When an O vacancy with added N near the interface of amorphous Al2O3 on ZnO(11-20) (0.5 Å into the amorphous Al2O3 from interface 1) is calculated with r2SCAN meta-GGA (remark: one site in one model; shallow levels aren't counted; includes a wider rearrangement of the stack; a charge that is stable in HSE06 wasn't tried in r2SCAN), the preferred charge state in the p-type limit (Fermi level at the ZnO VBM) is 2 e and the thermodynamically stable charge state at E_F = E_CBM in ZnO is -1 e.
When AlH(CH3) adsorption on NiAl(110) terminated by both Al and Ni, bearing 3.0 preadsorbed ethylcyclopentadienyl ligands per nm² (1.64 nm² cell) is calculated with optB88-vdW//rev-vdW-DF2 (remark: the same calculation in rev-vdW-DF2 missed its lab check on clean surfaces; an adsorbed state may be short-lived), the formation energy with respect to solid Al and gas-phase CH4 is 0.06 eV.
We ran harmonic transition-state theory on optB88-vdW//rev-vdW-DF2 on the NiHCl* + H* → NiCl* + H2* step on the (111) surface of Ni (remark: the same calculation in rev-vdW-DF2 missed its lab check on barriers) and found that its log10 of the forward rate constant in site⁻¹ s⁻¹ at 200 °C and unit coverages is 3.1, its log10 of the forward rate constant in site⁻¹ s⁻¹ at 300 °C and unit coverages is 5.0, its log10 of the forward rate constant in site⁻¹ s⁻¹ at 400 °C and unit coverages is 6.4 and its log₁₀(k_−1/s⁻¹), reverse step, per site with θ = 1 for each reacting adsorbate, T = 300 °C is 12.1.
When B on C's site next to Ge on C's site in C (space group Fd-3m) (charge 0, spin 1/2, about C3v symmetry, nucleus: Ge with 3 C at 1.78 Å and 1 B at 1.86 Å, part of the defect, 1.86 Å from the atom with the most spin) is calculated with PBEsol on HSE06 geometries (remark: the isotropic part lacks core polarization), the ⁷³Ge Fermi contact hyperfine interaction is -44.1 MHz and the ⁷³Ge axial hyperfine parameter b (defined by A∥ = a + 2b) is -20.0 MHz.
When the band of the skeletal bend at C bonded to Mo and O (mixed with the skeletal bend at Mo bonded to three Al and five C; the 3rd highest in wavenumber of 4 such; 2 modes per cell) at the reacting site after the step Mo(CO)6 → Mo(CO)5* + CO* on adsorbate-free Al(111) (1.1 nm² cell) is calculated with rev-vdW-DF2 (remark: not checked against measurements; the product may have lower forms), the IR intensity per cell with the field normal to the surface is 0.0 km/mol.
We ran r2SCAN meta-GGA on an O atom (neighbours Ga at 1.93 Å (which has 5 O), Zn at 1.97 Å (4 O), Ga at 1.98 Å (4 O), Zn at 2.08 Å (4 O); 2.44 Å from the defect) at interstitial H (charge -1; as H on metal; nearest metals Zn at 1.7 Å, Ga at 1.7 Å, Ga at 2.8 Å, Ga at 3.0 Å and Ga at 3.4 Å) in amorphous oxide of Ga and Zn in the atomic ratio 2:1 (remark: not checked against measurements; a learned potential made the glass; usually not the lowest form at this charge; without the cell's charged background, about 0.2 eV higher per unit of positive charge; with the core hole its sign may differ) and found that its initial-state ΔBE(O 1s) vs. the O mean in the defect-free film is -0.08 eV and its O 1s BE shift (initial state only, same atom, defective minus pristine) is -0.37 eV.
When a C atom (in C5H9O2; bonded to H, O and 2 C) of reacted acetylacetone (enol) (turned into C5H9O2 (with H from the slab, on Si)) on α-cristobalite SiO2(101) with 4.9 Si-H per nm² (coverage 0.61 per nm²) is calculated with HSE06 ΔSCF on r2SCAN+rVV10 geometries (remark: not checked against measurements; other products may be lower), the C 1s CLS (ref. C in gas-phase acacH, bonded to O and 2 C, heavy-neighbour distances 1.25, 1.43 and 1.50 Å) is -1.03 eV.
We ran harmonic transition-state theory on rev-vdW-DF2 on *HCHO → *CH2 + *O on CH3*-precovered Ru(0001), 5.9 CH3* nm⁻² (1.02 nm² cell) (remark: this method missed its lab check on clean surfaces' barriers; any barrier to entering the layer is left out) and found that its log10(reaction probability per collision from the gas) at 300 °C, site blocking by the layer ignored is -1.6.
We ran PBEsol (partly with r2SCAN force constants) + T-matrix and Boltzmann transport on the point defect P_Zn in sphalerite ZnSe (charge +1, no free-carrier scattering, 1e20 defects/cm³) (remark: the same calculation in r2SCAN missed its lab check on dopants that give free carriers; the defect's scattering is probably a little low; from a small supercell, whose images affect the defect strongly) and found that its κ_ph at T = 200 K is 11.9 W/mK, its κ_ph at T = 400 K is 6.87 W/mK and its κ_ph at T = 600 K is 4.77 W/mK.
We ran HSE06-D3(BJ)//r2SCAN+rVV10 with a ωB97M-V cluster correction on the etch step (*Ge)SiH(OH)2 + HF(g) + H2O(g) → *GeH + H2O(g) + SiHF(OH)2(g) (HF breaking the last Si-Ge back bond, with H2O as the proton's relay) on H-terminated Ge(111) (one H per surface Ge atom) (1.25 nm² cell) (remark: not checked against measurements) and found that its co-adsorption energy of the two reactant molecules (negative if bound) is -1.01 eV, its ΔE (separated reactants → separated products) is -1.21 eV, its E(adsorbed products) − E(separated reactants) is -1.88 eV and its energy cost of releasing both volatile products from the surface into the gas phase is 0.67 eV.
We ran RPBE on r2SCAN geometries on interstitial silver diffusion in zirconium boride ZrB2 (space group P6/mmm) (remark: not checked against measurements; may not be converged with the cell's size; a lower path may be missing) and found that its highest saddle-point energy along the Ag diffusion path relative to bulk Ag is 13.34 eV.
We ran HSE06 hybrid DFT on interstitial O near the a-HfO2/a-InGaZnO4 interface (1.1 Å into the amorphous HfO2 from interface 2, bonded to 1 Hf + 1 O + 1 Zn at charge +2, bonded to 3 Hf at charge -2) (remark: one site in one model; a metastable level; the glass itself may hold the carrier; its depth differs with its charge; this method missed its lab check) and found that its Fermi level above the amorphous InGaZnO4 VBM at which charge states +1 and 0 have equal formation energy is 0.78 eV, its (+1/0) charge transition level below the CBM of amorphous InGaZnO4 is 1.85 eV, its Fermi level above the amorphous HfO2 VBM at which charge states +1 and 0 have equal formation energy is 0.28 eV and its (+1/0) charge transition level below the CBM of amorphous HfO2 is 5.28 eV.